DFT results

[r2SCAN+rVV10] InLiTe2 (space group P-4m2): mass per unit volume = 4.82 g/cm^3, energy above the convex hull of competing phases = 7 meV per atom, atomization energy per atom = 3.06 eV/atom [measured: InLiTe2 (tetragonal, I-42d): density 4.87 g/cm³]